First-principles data

At the r2SCAN level, K2PdS2 (space group Immm) shows an atomic volume of 24.2 Å^3/atom. According to LDA, AuGaTe2 (space group P1) has a DOS near EF (about ±0.2 eV) of 0.122 states/eV per atom. At the r2SCAN level, GaAl3N4 (space group P3m1) (uniaxial [0001] strain of -1.2%) shows a cell parameter a of 3.133 Å, a c-axis length of 9.953 Å, a density ρ of 4.058 g/cm3, a mean nearest-neighbor separation of 1.891 Å, a shortest Ga nearest-neighbour distance of 1.921 Å and a longest Ga–neighbour distance in the first coordination sphere of 1.960 Å. According to HSE06, BeZn3S2Se2 (space group Amm2) has a computed smallest valence-to-conduction band gap at the same k-point of 3.167 eV. At the PBEsol+DMFT level, RhGaS (space group Pmn21) (uniaxial [010] strain of +1%) shows a computed band gap of 0.48 eV. At the r2SCAN level, TiWNbC3 (space group P3m1) shows a DOS near EF (about ±0.2 eV) of 0.360 states/eV per atom. At the PBEsol level, In3GaAlN5 (space group R3m) shows a minimum optical phonon frequency ω_min at the Γ point (imaginary modes negative) of 55.93 cm^-1. According to PET-OMat-S (machine-learned potential), Pd2GaAl2 (space group C2/m) has an atomic volume of 16.5 Å^3/atom. According to sX-LDA, 1T-TaSe2 (space group P-3m1) has a DOS near EF (about ±0.2 eV) of 0.423 states/eV per atom and a mean Fermi velocity ⟨vF⟩ of 6.385 10⁵ m/s. According to HISS, CuCdScS3 (space group Cm) (keeping the CuCdGaS3 lattice) has a computed smallest valence-to-conduction band gap at the same k-point of 2.990 eV. At the r2SCAN+D3(BJ) level, BeSe (space group P-3m1) shows a minimum optical phonon frequency ω_min at the Γ point (imaginary modes negative) of 96.25 cm^-1. According to optB88-vdW, 3R-NbS2 (space group R3m) (under biaxial strain of +1% in the (0001) plane, other dimensions fixed) has a DOS near EF (about ±0.2 eV) of 1.022 states/eV per atom, a mean Fermi velocity ⟨vF⟩ of 2.026 10⁵ m/s, an E_strained − E_unstrained of 3.263 meV atom⁻¹ and an average in-plane normal stress (+ tensile, − compressive) of 2.289 GPa.